hexagonal BN, Hᵢ–Hᵢ, at the measured lattice, charge 0, nearly C2h symmetry by PBEsol => length of the defect's H-H bond 0.757 Å
loss of OH from TeO(OH)₂ to give TeO(OH) in the gas phase by CCSD(T)//ωB97X-D3(BJ) (remark: not checked against measurements) => energy required to break the bond at T = 0 K 3.27 eV
fragmentation of gaseous CH₂SiH₃ into SiH₃ and CH₂⁻ upon electron capture, parent molecule: silylmethyl radical by PBE0-D3(BJ)//ωB97X-D3(BJ) (remark: not checked against measurements) => 0 K thermochemical threshold energy 3.54 eV
thermal ALD cycle Co(CH₂CHCH₂)(CO)₃ → purge → SiH₂I₂ → purge for CoSi₂ on the Si-terminated (111) surface of CoSi₂, doses: 10 Pa for 2 s then 100 Pa for 10 s, with 5 s purges by a mean-field microkinetic model on r2SCAN+rVV10//rev-vdW-DF2 (worse than guessing on published processes) (remark: this model missed its lab check; growth from the precursor alone may be false; the model has no sink for the precursor's carbon, so any that stays limits growth; no growth of CoSi2, with solid C favoured; that may be false, as this functional puts deposition too far uphill; not yet steady) => net growth per cycle (GPC) of Co at 100 °C 0.00 atoms/nm², net growth per cycle (GPC) of Si at 100 °C 0.00 atoms/nm², net growth per cycle (GPC) of Co at 200 °C 0.082 atoms/nm², net growth per cycle (GPC) of Si at 200 °C 0.00 atoms/nm²
CH₃C(CH₂)N* → CH₃CN* + CH₂* on Ni/Si-terminated NiSi(111) by RPBE//rev-vdW-DF2 (remark: the surface itself rearranges) => energy barrier for the surface reaction from the adsorbed initial state 1.68 eV
GaN, Ga_N defect, N↑ − N↓ equivalent to 3 μB at q = +1 and 2 μB at q = 0 by r2SCAN => configuration coordinate displacement ΔQ for the +1/0 transition 1.79 amu^½ Å, peak atomic displacement for the +1/0 charge-state pair 0.11 Å
an O vacancy near the interface of Al2O3 on Al0.25Ga0.75N(0001), 3.6 Å into the amorphous Al2O3 from interface 1, the Ga face, (0001), of Al0.25Ga0.75N against Al2O3, at a site bonded to 3 Al, Fermi level at the VBM of Al0.25Ga0.75N, against O2 molecules by HISS (remark: one site in one model; not checked against measurements) => formation energy of the defect with charge q = 0 6.74 eV
Ta (Im3̄m), constant hydrostatic P = 4 GPa, tension ∥ [111], other σ_ij relaxed, σ and ε referenced to the state under P alone by RPBE (remark: past the first instability in r2SCAN) => true axial stress σ_t under 22.5% tensile strain 23.9 GPa, true axial stress σ_t under 25% tensile strain 25.6 GPa, true axial stress σ_t under 27.5% tensile strain 27.1 GPa, true axial stress σ_t under 30% tensile strain 28.3 GPa, true axial stress σ_t under 32.5% tensile strain 29.0 GPa, true axial stress σ_t under 35% tensile strain 29.3 GPa
gas-phase dissociative electron attachment e⁻ + TiMeCl2 → TiMeCl + Cl⁻ by CCSD(T)//ωB97X-D3(BJ) (remark: not checked against measurements) => 0 K thermochemical threshold energy 1.38 eV
atomic O adsorbed on fluorinated monoclinic HfO2(-111), with 18.3 F per nm², 0.76 adsorbates per nm² by r2SCAN+rVV10 (remark: the surface is metastable, as it has a lower form; a bond of the surface opens) => surface distortion energy 1.94 eV, interaction energy of the strained adsorbate and surface in the distortion/interaction analysis -3.59 eV, E_c^nl contribution to E_ads -0.06 eV, ΔZPVE upon adsorption 0.09 eV, highest harmonic wavenumber of the adsorbate 872 cm-1
an O vacancy with added S near the interface of amorphous SiO2 on amorphous InGaZnO4 (model 2), 1.2 Å into the amorphous InGaZnO4 from interface 1 by r2SCAN (remark: one site in one model; the defect moves or rebonds away from this site; a nearby site is lower; a lower structure may be missing; includes a wider rearrangement of the stack; not checked against measurements) => detachment energy of sulfur as a free atom when the Fermi level lies at midgap of amorphous InGaZnO₄ 3.59 eV, energy gain on capture of a free S atom (positive if bound), Fermi level at the a-InGaZnO₄ conduction band minimum 5.10 eV
reaction 3 Al(CH3)3(g) + 1/2 [ScCl3]2(g) → Al3Sc(s) + 3 C2H6(g) + 3 CH3Cl(g) by RPBE//rev-vdW-DF2 (remark: this method missed its lab check, putting depositions too far uphill) => ΔE_rxn (electronic) 2.39 eV, ΔG_rxn (200 °C, each gas at 1 bar) 2.24 eV, ΔG_rxn (300 °C, each gas at 1 bar) 2.15 eV, ΔG_rxn (400 °C, each gas at 1 bar) 2.09 eV
antipolar orthorhombic (Pbca) Hf0.5Zr0.5O2 with Pb on 3.12% of the cation sites and compensating vacancies on 1.56% of the O sites, stress-free, one quasi-random Zr16Hf15PbO63 cell by r2SCAN+rVV10 => mean Bader charge on Pb atoms 1.37 e, mean Bader charge on Hf atoms 2.73 e, mean Bader charge on Zr atoms 2.69 e, mean Bader charge on O atoms -1.35 e
pristine (110) facet of Mo, ordered monolayer of the thiol C10H5F17S (R-SH → RS* + ½ H2, R = 1H,1H,2H,2H-perfluorodecyl), Γ = 3.58 molecules nm⁻², 1/cell by BEEF-vdW on rev-vdW-DF2 geometries (remark: not checked against measurements) => per-molecule reaction energy ΔE_r (from the uncoated surface and gaseous reactant, ΔE_r < 0 favorable) -2.93 eV, work function of the bare surface 4.79 eV
Pd adatom on free-standing single-layer hexagonal BN with a four-atom vacancy (one N plus its three nearest neighbours) and 6 O-substituted rim atoms by HSE06+rVV10 on r2SCAN+rVV10 geometries (remark: the same calculation in r2SCAN+rVV10 missed its lab check) => energy at the penetration transition state, referenced to the free atom -0.32 eV, saddle-point energy for permeation through the sheet, relative to an adatom on the pristine sheet 0.67 eV
amorphous Ga-Zn-O with Ga:Zn = 5:1, Zn atom (bonded to 4 O; 2.48 Å from the defect) at an O vacancy holding two H (charge +2; as one H on metal and a hydroxyl; the missing O was bonded to 2 Ga and 2 Zn; nearest metals Ga at 1.8 Å, Zn at 2.2 Å, Ga at 2.3 Å, Zn at 2.5 Å and Ga at 3.2 Å) by LAK on r2SCAN geometries (remark: such values missed their lab check; a learned potential made the glass) => nuclear quadrupole coupling constant C_Q of ⁶⁷Zn -17.2 MHz